{"compound": "HF-covered Si(100), 5.1 molecules/nm² adsorbed on the clean p(2×2) buckled-dimer reconstruction", "system": "lateral cell area of 1.18 nm²", "method": "r2SCAN+rVV10", "remark": "a rebuilt layer, which a real surface needn't reach; from a provisional projection", "avg. ICOHP (Si–Si back bonds, intact), before modification, surface Si binding 1 added H [eV]": -5.59, "post-modification mean ICOHP of surviving Si-Si back bonds at surface Si bonded to 1 added H [eV]": -5.42}